Calculated properties

reaction Ni(tmeda)Cl2* → NiCl2* + tmeda* on Ni/Si-terminated NiSi(111) precovered with 2.6 N(CH3)2 per nm², 1.54 nm² cell, tmeda: tetramethylethylenediamine | RPBE//rev-vdW-DF2 (remark: an adsorbed state may be short-lived; the path may rise further; only an estimate, as no saddle converged; may be bound too weakly, as this method favours another spin; the reactant is unbound in this method, so this means little) | activation energy from the adsorbed reactant 0.87 eV
Al(N(CH₃)₂)2Cp/NiAl(100) (Al-terminated) | detailed balance with unit sticking on RPBE//rev-vdW-DF2 (remark: the same calculation in rev-vdW-DF2 missed its lab check on binding energies; an adsorbate's ring lies on the surface, and has nearly left its metal) | log10 k_des(200 °C) in s⁻¹ 2.3 | log10 k_des(300 °C) in s⁻¹ 5.9 | log10 k_des(400 °C) in s⁻¹ 8.4
a-InGaZnO (In:Ga:Zn = 3:1:2), Zn atom (bonded to 4 O; 2.73 Å from the defect) at an O vacancy (charge +2; the missing O was bonded to 2 In and 1 Zn; nearest metals Zn at 2.2 Å, In at 2.3 Å, In at 2.4 Å, Zn at 2.7 Å and In at 3.0 Å) | LAK on r²SCAN geometries (remark: such values missed their lab check; a learned potential made the glass; includes a lasting rearrangement of the glass; the sign means little, as η is near 1) | C_Q(⁶⁷Zn) -13.2 MHz
interstitial Ge atom in organosilicate glass (SiCOH) with a single methyl group per Si, charge state +1, E_F at midgap, averaged over the lowest-energy site of each cell | PBEsol on r²SCAN geometries (remark: not checked against measurements; the glass is a bond-switching model) | dissolution energy relative to bulk Ge 3.44 eV | solution energy relative to an isolated Ge atom -0.71 eV